Calculated properties

WN (Pnma, no. 62); PET-OMAD-S (machine-learned potential); θD from elastic constants: 517.1 K
LiInSe2 (P-4m2, no. 115); vdW-DF-C09; hole conductivity effective mass (directional harmonic mean): 0.411 m_0
W5Nb4 (C2/m, no. 12); hybrid DFT (HSE06); V/N: 17 Å3/atom
chalcopyrite MgSiAs2; PET-OMAD-S (machine-learned potential); C44: 37.88 GPa; VRH Poisson's ratio: 0.323; polycrystalline longitudinal elastic wave velocity vl: 5.059 km s⁻¹; vt (polycrystal): 2.587 km s⁻¹; θD from elastic constants: 301.7 K
NiAl (P6/mmm, no. 191); EAM (force field) (remark: without LO-TO splitting); highest phonon wavenumber at q = 0 (without LO–TO splitting): 319 cm^-1
Al2O3 (R3m), +3% biaxial strain in the (0001) plane; WC; calculated band-gap energy: 3.5 eV; vs lab value: unstrained Al2O3 (α (sapphire), R-3c): band gap 8.8 eV
B5NAs4 (Imm2, no. 44); optB86b-vdW (remark: doubtful: it includes the strain energy of another functional's geometry); ΔEf: 0.0 eV per atom
HfTiLi (P4/nmm, no. 129); vdW-DF-cx; electronic DOS in a window of about ±0.2 eV centered on the Fermi energy: 0.967 states/eV per atom